{"formula": "La2PdPt6B", "sg": "R-3m", "xc": "r²SCAN", "interband ε2 (0.5 eV)": 55, "interband ε2 (0.75 eV)": 45, "interband ε2 (1 eV)": 29, "interband ε2 (1.25 eV)": 23, "interband ε2 (1.5 eV)": 22, "interband ε2 (2 eV)": 20}
{"formula": "ScCu5Al7", "sg": "Imm2", "xc": "r²SCAN", "interband ε2 (3 eV)": 22, "interband ε2 (5 eV)": 7.0}
{"formula": "Hf3RhCu2", "sg": "Cmmm", "xc": "r²SCAN", "interband ε2 (3 eV)": 8.5, "interband ε2 (5 eV)": 11}
{"formula": "CaLaAg2", "sg": "P4/mmm", "xc": "r²SCAN", "interband ε2 (0.5 eV)": 48, "interband ε2 (0.75 eV)": 43, "interband ε2 (1 eV)": 28, "interband ε2 (1.25 eV)": 19, "interband ε2 (1.5 eV)": 13, "interband ε2 (2 eV)": 8.6}
{"formula": "Zn3Ga2", "sg": "R-3m", "xc": "r²SCAN", "interband ε2 (3 eV)": 5.8, "interband ε2 (5 eV)": 1.3}
{"formula": "TiFeZn", "sg": "I4mm", "xc": "r²SCAN", "interband ε2 (3 eV)": 16, "interband ε2 (5 eV)": 7.5}
{"formula": "Rh3Pt3Sn2", "sg": "Pmmm", "xc": "r²SCAN", "interband ε2 (3 eV)": 18, "interband ε2 (5 eV)": 7.6}
{"formula": "Y8Rh3Pt2", "sg": "Cmmm", "xc": "r²SCAN", "interband ε2 (0.5 eV)": 52, "interband ε2 (0.75 eV)": 23, "interband ε2 (1 eV)": 23, "interband ε2 (1.25 eV)": 22, "interband ε2 (1.5 eV)": 20, "interband ε2 (2 eV)": 14}
{"formula": "La5YAl6", "sg": "Immm", "xc": "r²SCAN", "interband ε2 (0.5 eV)": 13, "interband ε2 (0.75 eV)": 26, "interband ε2 (1 eV)": 41, "interband ε2 (1.25 eV)": 47, "interband ε2 (1.5 eV)": 43, "interband ε2 (2 eV)": 23}
{"formula": "MgIrSi", "sg": "Pnma", "xc": "r²SCAN", "interband ε2 (3 eV)": 10, "interband ε2 (5 eV)": 9.5}
{"formula": "ZrAuGe2", "sg": "P4/nmm", "xc": "r²SCAN", "interband ε2 (3 eV)": 17, "interband ε2 (5 eV)": 9.2}
{"formula": "CuZnAl2", "sg": "R-3m", "xc": "r²SCAN", "interband ε2 (3 eV)": 16, "interband ε2 (5 eV)": 4.1}
{"formula": "Sr2Rh3CuBi4", "sg": "P-4m2", "xc": "r2SCAN+rVV10", "interband ε2 (0.5 eV)": 55, "interband ε2 (0.75 eV)": 37, "interband ε2 (1 eV)": 27, "interband ε2 (1.25 eV)": 20, "interband ε2 (1.5 eV)": 16, "interband ε2 (2 eV)": 9.5}
{"formula": "Mg3Pd4Al2", "sg": "P-3m1", "xc": "r²SCAN", "interband ε2 (3 eV)": 8.4, "interband ε2 (5 eV)": 6.2}
{"formula": "MgHfPdAg", "sg": "F-43m", "xc": "r²SCAN", "interband ε2 (3 eV)": 8.8, "interband ε2 (5 eV)": 6.6}
{"formula": "YCu2F8", "sg": "I422", "xc": "r²SCAN", "interband ε2 (0.5 eV)": 0.06, "interband ε2 (0.75 eV)": 0.00, "interband ε2 (1 eV)": 0.01, "interband ε2 (1.25 eV)": 0.20, "interband ε2 (1.5 eV)": 0.52, "interband ε2 (2 eV)": 0.11}
{"formula": "Ba2RuPtP", "sg": "P4/nmm", "xc": "r2SCAN+rVV10", "interband ε2 (3 eV)": 12, "interband ε2 (5 eV)": 7.0}
{"formula": "Ca2Ga5Al3", "sg": "P-4m2", "xc": "r²SCAN", "interband ε2 (3 eV)": 26, "interband ε2 (5 eV)": 4.8}
{"formula": "BaCuAgSb2", "sg": "P4/nmm", "xc": "r2SCAN+rVV10", "interband ε2 (0.5 eV)": 41, "interband ε2 (0.75 eV)": 20, "interband ε2 (1 eV)": 13, "interband ε2 (1.25 eV)": 6.3, "interband ε2 (1.5 eV)": 5.6, "interband ε2 (2 eV)": 9.7}
{"formula": "Ni4AlSi", "sg": "Pmc21", "xc": "r²SCAN", "interband ε2 (3 eV)": 9.3, "interband ε2 (5 eV)": 8.6}
{"formula": "Ag3In", "sg": "Pmm2", "xc": "r²SCAN", "interband ε2 (0.5 eV)": 41, "interband ε2 (0.75 eV)": 19, "interband ε2 (1 eV)": 21, "interband ε2 (1.25 eV)": 26, "interband ε2 (1.5 eV)": 28, "interband ε2 (2 eV)": 11}
{"formula": "SrLa2SbN", "sg": "P4/mmm", "xc": "r2SCAN+rVV10", "interband ε2 (3 eV)": 8.2, "interband ε2 (5 eV)": 7.7}
{"formula": "Au4Zn3Al", "sg": "I4/mmm", "xc": "r²SCAN", "interband ε2 (3 eV)": 9.0, "interband ε2 (5 eV)": 3.2}
{"formula": "NbPtAl", "sg": "P63/mmc", "xc": "r²SCAN", "interband ε2 (3 eV)": 11, "interband ε2 (5 eV)": 14}
{"formula": "TaFe2B2", "sg": "I4/mmm", "xc": "r²SCAN", "interband ε2 (3 eV)": 15, "interband ε2 (5 eV)": 10}
{"formula": "ScAgAuIn", "sg": "F-43m", "xc": "r²SCAN", "interband ε2 (0.5 eV)": 11, "interband ε2 (0.75 eV)": 18, "interband ε2 (1 eV)": 17, "interband ε2 (1.25 eV)": 35, "interband ε2 (1.5 eV)": 29, "interband ε2 (2 eV)": 17}
{"formula": "Y4Te3", "sg": "I-43d", "xc": "r2SCAN+rVV10", "interband ε2 (0.5 eV)": 68, "interband ε2 (0.75 eV)": 87, "interband ε2 (1 eV)": 50, "interband ε2 (1.25 eV)": 30, "interband ε2 (1.5 eV)": 16, "interband ε2 (2 eV)": 12}
{"formula": "NiCuBi", "sg": "P4/nmm", "xc": "r²SCAN", "interband ε2 (3 eV)": 13, "interband ε2 (5 eV)": 7.3}
{"formula": "LaMn2Al9", "sg": "P6/mmm", "xc": "r²SCAN", "interband ε2 (3 eV)": 18, "interband ε2 (5 eV)": 10}
{"formula": "Y3RuPt2InSn2", "sg": "Amm2", "xc": "r²SCAN", "interband ε2 (3 eV)": 16, "interband ε2 (5 eV)": 8.4}
{"formula": "LaAuAs", "sg": "P3m1", "xc": "r²SCAN", "interband ε2 (3 eV)": 13, "interband ε2 (5 eV)": 7.9}
{"formula": "Sc3ZrAu4", "sg": "R-3m", "xc": "r²SCAN", "interband ε2 (3 eV)": 7.6, "interband ε2 (5 eV)": 8.0}